formula; space group; expt.; theory; formation energy from the elements [eV/atom]
Cu2GaAlTe4; I-4; -; r2SCAN+rVV10; -0.4
monoclinic F6HfSr; P21/c, no. 14; -; DFT (r2SCAN); -4.2
triclinic As6Fe7O24; P-1, no. 2; -; r2SCAN+U; -1.6
trigonal F9GaSc2; P-3m1, no. 164; -; DFT (r2SCAN); -3.8
pyrochlore Nd2O7Tc2; -; -; DFT (r2SCAN); -2.7
SrFe3(PO4)3; Imma; -; r2SCAN+U; -2.4
Na3Ca3GaP4; P63mc; -; DFT (r2SCAN); -1.0
GdNi2O4; Fd-3m; -; DFT (r2SCAN); -1.9
filled skutterudite Fe4P12Yb; -; -; DFT (r2SCAN); -0.5
Ca5Mn4O9; Cm; -; r2SCAN+U; -2.7
AgScTe2; P-3m1; -; r2SCAN+rVV10; -0.9
orthorhombic AlPS4; I222, no. 23; -; r2SCAN+rVV10; -0.7
nitratine (NNaO3); -; formation enthalpy -466.68 kJ/mol (298 K); DFT (r2SCAN); -1.0
trigonal ordered ZnSe0.8S0.2; P3m1, no. 156; -; DFT (r2SCAN); -0.9
hexagonal HfI3; P63/mcm, no. 193; -; r2SCAN+rVV10; -1.0
hexagonal CePPd; P63/mmc, no. 194; -; DFT (r2SCAN); -1.4